{"compound": "C2H9Cl2NNiO4", "space_group": "P21, #4", "method": "r²SCAN+U+rVV10", "μ_0M [T]": 0.13}
{"compound": "BiLa2AsO6", "space_group": "Cmc21, #36", "method": "DFT (r2SCAN)", "electron effective mass m* [m_0]": 1.10}